Calculated properties

Compound  System  Theory  Remark  Result
amorphous 2:3:1 indium-gallium-zinc oxide  O atom (neighbours Ga at 1.90 Å (which has 5 O), Ga at 1.99 Å (5 O), In at 2.22 Å (6 O), In at 2.37 Å (6 O)), sample 2, generated by quenching, no defect introduced, smeared by 1 eV, energy axis anchored to the peak position measured for ZnO  r2SCAN with half a core hole  not checked against measurements; a learned potential made the glass  O K-edge XAS peak cross-section (1st of 3 peaks) 1.75 Mb; X-ray absorption cross-section σ at the 2nd of 3 O K-edge peaks 0.83 Mb; photoabsorption cross-section σ at the 3rd of 3 O K-edge peaks 0.87 Mb
amorphous Ga-Zn-O with Ga:Zn = 1:5  O atom (neighbours Zn at 1.92 Å (which has 4 O), Zn at 1.97 Å (4 O), Ga at 1.99 Å (5 O), Zn at 2.08 Å (4 O)), sample 1, generated by quenching, no defect introduced, smeared by 1 eV, energy axis anchored to the peak position measured for ZnO  LAK with a full core hole on r2SCAN geometries  not checked against measurements; a learned potential made the glass  O K-edge XAS peak cross-section (1st of 3 peaks) 0.98 Mb; X-ray absorption cross-section σ at the 2nd of 3 O K-edge peaks 0.88 Mb; photoabsorption cross-section σ at the 3rd of 3 O K-edge peaks 0.70 Mb
amorphous In-Ga oxide (In:Ga = 2:1)  O atom (neighbours Ga at 1.83 Å (which has 4 O), In at 2.12 Å (6 O), In at 2.18 Å (6 O)), defect-free, quenched sample 1, 1 eV broadening, energy scale calibrated to ZnO's measured peak  r2SCAN with half a core hole  not checked against measurements; a learned potential made the glass  O K-edge XAS peak cross-section (1st of 3 peaks) 0.83 Mb; X-ray absorption cross-section σ at the 2nd of 3 O K-edge peaks 1.13 Mb; photoabsorption cross-section σ at the 3rd of 3 O K-edge peaks 0.92 Mb
amorphous In-Zn oxide (In:Zn = 2:1)  O atom (neighbours In at 2.07 Å (which has 5 O), In at 2.13 Å (5 O), In at 2.15 Å (6 O)), defect-free, quenched sample 3, 1 eV broadening, energy scale calibrated to ZnO's measured peak  r2SCAN with a full core hole  not checked against measurements; a learned potential made the glass  O K-edge XAS peak cross-section (1st of 3 peaks) 1.21 Mb; X-ray absorption cross-section σ at the 2nd of 3 O K-edge peaks 0.86 Mb; photoabsorption cross-section σ at the 3rd of 3 O K-edge peaks 0.49 Mb
amorphous In-Ga-Zn oxide (In:Ga:Zn = 3:1:1)  O atom (neighbours Ga at 1.85 Å (which has 5 O), In at 2.09 Å (5 O), In at 2.21 Å (6 O)), defect-free, quenched sample 7, 1 eV broadening, energy scale calibrated to ZnO's measured peak  r2SCAN with half a core hole  not checked against measurements; a learned potential made the glass  O K-edge XAS peak cross-section (1st of 3 peaks) 0.81 Mb; X-ray absorption cross-section σ at the 2nd of 3 O K-edge peaks 1.00 Mb; photoabsorption cross-section σ at the 3rd of 3 O K-edge peaks 0.49 Mb
amorphous In-Zn-O with In:Zn = 1:5  O atom (neighbours Zn at 1.98 Å (which has 4 O), In at 2.05 Å (4 O), In at 2.07 Å (5 O); 2.35 Å from the defect) at an O vacancy (charge +2; the missing O was bonded to 2 In and 2 Zn; nearest metals In at 2.4 Å, In at 2.5 Å, Zn at 2.6 Å, Zn at 2.6 Å and Zn at 3.4 Å), broadening = 1 eV, energy calibrated to expt. ZnO peak  r2SCAN with half a core hole  not checked against measurements; a learned potential made the glass  O K-edge XAS peak cross-section (1st of 3 peaks) 1.09 Mb; X-ray absorption cross-section σ at the 2nd of 3 O K-edge peaks 0.80 Mb; photoabsorption cross-section σ at the 3rd of 3 O K-edge peaks 0.69 Mb
a-InGaZnO4 at a low density of 5.53 g/cm³  O atom (neighbours Zn at 1.91 Å (which has 5 O), Zn at 1.95 Å (5 O), In at 2.19 Å (6 O), In at 2.49 Å (5 O)), sample 7, generated by quenching, no defect introduced, smeared by 1 eV, energy axis anchored to the peak position measured for ZnO  LAK with a full core hole on r2SCAN geometries  not checked against measurements; a learned potential made the glass  O K-edge XAS peak cross-section (1st of 5 peaks) 0.85 Mb; X-ray absorption cross-section σ at the 2nd of 5 O K-edge peaks 0.80 Mb; photoabsorption cross-section σ at the 3rd of 5 O K-edge peaks 0.74 Mb; oxygen K-edge X-ray absorption cross section at peak 4 of 5 0.48 Mb; oxygen K-edge X-ray absorption cross section at peak 5 of 5 0.37 Mb
amorphous 1:4:1 indium-gallium-zinc oxide  O atom (neighbours Zn at 1.93 Å (which has 5 O), Zn at 1.95 Å (4 O), Ga at 2.05 Å (5 O), In at 2.47 Å (4 O); 3.47 Å from the defect) at an O vacancy (charge 0; the missing O was bonded to 1 In, 1 Ga and 1 Zn; nearest metals Ga at 1.5 Å, In at 1.8 Å, Zn at 2.5 Å, Ga at 3.3 Å and Ga at 3.5 Å), broadening = 1 eV, energy calibrated to expt. ZnO peak  r2SCAN with half a core hole  not checked against measurements; a learned potential made the glass  O K-edge XAS peak cross-section (1st of 3 peaks) 1.17 Mb; X-ray absorption cross-section σ at the 2nd of 3 O K-edge peaks 1.01 Mb; photoabsorption cross-section σ at the 3rd of 3 O K-edge peaks 0.48 Mb